According to the study of a defect (r2SCAN, against HSE06's band edges), silver substituting for calcium in monoclinic CaMo2O7 (space group P2_1) has a defect formation energy at mid-gap under the most favorable growth conditions of 0.67 eV.
At the the study of a defect (r2SCAN+rVV10, against HSE06's band edges) level, a copper interstitial in β-stannous sulfide shows a defect formation energy at mid-gap under the most favorable growth conditions of 0.47 eV and an interstitial formation energy at mid-gap (elemental reference) of 0.47 eV.
At the the study of a defect (r2SCAN, against HSE06's band edges, with one trapped carrier's self-interaction removed) level, a chlorine interstitial in orthorhombic ordered Sn0.5Ge0.5O2 (space group Cmmm) shows a defect formation energy at mid-gap under the most favorable growth conditions of 6.77 eV and an interstitial formation energy at mid-gap (elemental reference) of 5.57 eV.
At the the study of a defect (r2SCAN, against HSE06's band edges, with one trapped carrier's self-interaction removed) level, beryllium substituting for boron in cubic boron nitride (space group F-43m) shows a defect formation energy at mid-gap under the most favorable growth conditions of 0.26 eV.